When orthorhombic ScPdZn(100) (Cmcm) (8.5 Å film) is calculated with r²SCAN, the calculated band gap is 0.00 eV.
When L10 PdAu (P4/mmm) is calculated with PET-OMat-S (machine-learned potential), the shear modulus (VRH average) is 27.82 GPa, the VRH Young's modulus is 78.59 GPa, the alloy formation energy referenced to the Fm-3m phases of palladium and gold is -97.68 meV/atom, the Voigt-Reuss-Hill Poisson ratio ν_VRH is 0.412, the polycrystalline longitudinal sound velocity is 3.499 km/s and the isotropic aggregate V_S is 1.352 km/s.
We ran PET-OMAD-S (machine-learned potential) on orthorhombic GeSc2Se2Te2(100) (Imm2) (8.4 Å film) and found that its surface energy per unit area is 0.29 J/m².
We ran PBEsol on an Al-for-Si substitution (site 1 of 3) in monoclinic ordered Ge1.5Si1.5N4 (Pm) (1 in 6) and found that its substitution energy E_sub is 1.32 eV.
We ran r2SCAN+rVV10 on a sheet of Bi2InSbTe6 (Pm) (1 layer) (remark: doubtful) and found that its ionization potential (IP) is 5.27 eV.
When a Ta-for-Hf substitution in tetragonal HfO2 (1 in 8) is calculated with AM05, the net spin magnetisation per cell is 1 Bohr magnetons and the largest single-site spin moment (m_max) is 0.676 Bohr magnetons.
When a P-for-S substitution (next to 2 In and 1 Sn) in rhombohedral In4SnS8 (R3m) (1 in 16) is calculated with MACE-MPA-0 (machine-learned potential), the substitution energy E_sub is 1.70 eV.
When a neutral Ti vacancy defect (3-fold site) in hexagonal Ti2OSSe (P-6m2) (30-atom cell, from the pure elements) is calculated with LDA (remark: doubtful: it includes the strain energy of another functional's geometry), the formation enthalpy is 2.74 eV.
We ran r²SCAN on GaAlO3 (R-3) and found that its average volume per atom is 9.1 Å³/atom.
When the (11-20) surface of CdHgTe2 (R3m) (9.4 Å film) is calculated with PET-MAD-S 1.6 (machine-learned potential), the surface energy per unit area is 0.23 J/m².
When monoclinic ordered In0.8Ga0.2P0.2As0.8 (Cm) is calculated with PBE, the unit cell dimension a is 7.394 Å, the unit-cell parameter b is 4.305 Å, the unit-cell edge length c is 17.68 Å, the ρ is 5.122 g/cc, the mean distance to the closest neighbouring atom is 2.594 Å and the average distance from Ga to its 4 nearest neighbors is 2.561 Å.
We ran PBEsol on orthorhombic CoAuSi2(100) (Pmn2_1) (3.5 Å film) and found that its surface energy per unit area is 1.43 J/m².